First-principles data

With HSE06 ΔSCF on r2SCAN+rVV10 geometries, we obtain for a surface Al atom (bonded to 3 O, and to F of the adsorbate; 0.2 Å above the adsorbate-free surface's top heavy atom) beside intact adsorbed CH3F on clean α-Al₂O₃(0001) surface (surface coverage 0.73 nm⁻²) (remark: its lab check passed, but had no case like this; its calibration, in a metal, may not carry over) an Al 2p3/2 binding energy (referenced to the vacuum level of the adsorbate-free surface, calibrated to one measured line) of 78.85 eV.
Calculations on Co-segregated Mo(110)/TiN(001) coincidence interface (one impurity atom per 0.84 nm², near-coincidence match of 12:10 surface cells, in-plane rotation 26.2°, misfit accommodated by straining TiN -1.9% and -4.1%) with RPBE (remark: the same calculation in r2SCAN missed its lab check; an idealized interface, with no sites tried inside the TiN; the fracture surfaces are metastable) yield a Rice-Wang change in work of separation per solute atom, solute on the Mo fracture surface (negative if embrittling) of -0.24 eV.
With rev-vdW-DF2, we obtain for Ru(EtCp)(dmpd) adsorbed on Ru(10-15) precovered with 5.9 CO per nm² (1.69 nm² cell, dmpd: 2,4-dimethylpentadienyl) a shortest ruthenium-ruthenium bond from adsorbate to surface of 2.63 angstrom, a smallest bond length between C of the adsorbate and Ru of the surface of 2.13 angstrom, a smallest bond length between H of the adsorbate and Ru of the surface of 1.88 angstrom, a max. C-C bond length (adsorbate) of 1.54 angstrom, a longest Ru–C bond in the adsorbed species of 2.41 angstrom and a r(C–H) within the adsorbate of 1.17 angstrom.
Calculations on an Au monomer on bare GaAs(110) with transition-state theory on HSE06//r2SCAN+rVV10 with r2SCAN+rVV10's prefactor (remark: the same calculation in r2SCAN+rVV10 missed its lab check on barriers) yield a per-path rate constant for hopping in the direction with the second-lowest barrier at 25 °C of 0.0032 s⁻¹, a per-path rate constant for hopping in the direction with the second-lowest barrier at 100 °C of 2.8 s⁻¹, a per-path rate constant for hopping in the direction with the second-lowest barrier at 250 °C of 6400 s⁻¹ and a per-path rate constant for hopping in the direction with the second-lowest barrier at 400 °C of 460000 s⁻¹.
With ωB97M-V/SMD//B3LYP-D4 with no outer waters, we obtain for aqueous [Hg(C3H2O4)(OH)(H2O)]⁻ (T-shaped, singlet, ligand bound by 1 carboxyl O; ligand, in any protonation state: malonate) an orbital energy of the HOMO of -9.694 eV, a lowest unoccupied MO energy (orbital may be spatially diffuse) of 0.322 eV, a solvation free energy (continuum model) of -301.4 kJ mol⁻¹ and a dipole moment μ about the centre of mass of 18.11 D.
With RPBE//rev-vdW-DF2, we obtain for Cl ligand detachment on Al-terminated Ni₂Al₃(101̄1) (Al(CH₃CH(CH₂)CH₃)Cl → Al(CH₃CH(CH₂)CH₃) + Cl, all species adsorbed) (remark: this method puts whole depositions too far uphill) a reaction energy E_rxn, non-interacting separate adsorbates of -0.57 eV.
Calculations on single-layer GaSe-structured AlSe atop a polar single layer of α-In₂Se₃-structured Ga₂Se₃ (1×1-on-1×1 cell matching, polar layer strained to fit, polarization pointing away from the AlSe overlayer (GaSe type) on its sixfold side) with optB86b-vdW (remark: not checked against measurements) yield a ΔV (vacuum above minus vacuum below) of -1.019 V.
Calculations on S-substituted ZrSi₂(021) (Si-terminated, one Si → S, site depth 5.3 Å) (unit-cell axes c < a < b) with rev-vdW-DF2 (remark: this method missed its lab check on pure metals) yield a formation energy of substitutional S on the Si site relative to H₂S(g) − H₂(g) and Si(s) of -0.14 eV.
With HSE06 on r2SCAN geometries, we obtain for In_Ga at the Ga core of the 90° Shockley partial dislocation in cubic GaP (space group F4̄3m, #216) (Burgers vector 1/6⟨112⟩, line along ⟨110⟩, glide plane (111), core structure: glide set, with the double-period reconstruction, one defect per 15.4 Å of line) (remark: not checked against measurements) a most stable charge state at the dislocation core with the Fermi level at mid-gap of 0.00 e and a lowest-formation-energy charge state in the bulk crystal, E_F at midgap of 0.00 e.
With PBEsol on HSE06 geometries, we obtain for a defect pair of a C antisite on the Si site and a Si antisite on the C site in 4H-SiC (4H polytype, charge +1, spin 1/2, on the hexagonal site of C and the quasi-cubic site of Si, about Cs symmetry, nucleus: Si with 4 C at 1.88 to 1.90 Å, 4.84 Å from the atom with the most spin, mean of 2 alike) (remark: rough, as it's sensitive to the k-mesh; the isotropic part lacks core polarization) an isotropic hyperfine interaction with the ²⁹Si nucleus of 2.83 MHz and an anisotropic part b of the silicon-29 hyperfine interaction (where A∥ = a + 2b) of -3.92 MHz.
With transition-state theory on r2SCAN+rVV10, we obtain for the reaction O-H* + GaCl3 → O-GaCl2* + HCl (first ligand exchange) on (1̄11) surface of monoclinic HfO₂, hydroxylated with 2.3 terminal and 2.3 bridging OH per nm² (in-plane supercell area of 1.31 nm²) (remark: this method missed its lab check on barriers; a higher saddle may lie on the way; the products lie above the transition state) a log10 surface reaction rate constant (s⁻¹, from the adsorbed state, 100 °C) of -4.9, a log10 surface reaction rate constant (s⁻¹, from the adsorbed state, 200 °C) of -1.2, a log10 surface reaction rate constant (s⁻¹, from the adsorbed state, 300 °C) of 1.1 and a log10 surface reaction rate constant (s⁻¹, from the adsorbed state, 400 °C) of 2.8.
Calculations on OH adsorption on GaN(101̄0) bearing Ga–NH₂ and N–H terminations, one per top atom (molecular adsorption, coverage 1.01 nm⁻²) with r2SCAN+rVV10 (remark: at best metastable, as a reacted form is lower in r2SCAN+rVV10) yield a net QTAIM charge of the adsorbate of -0.76 e, a VL shift upon adsorption of -0.03 eV and an absolute Hirshfeld spin moment of the adsorbate of 0.00 μ_B.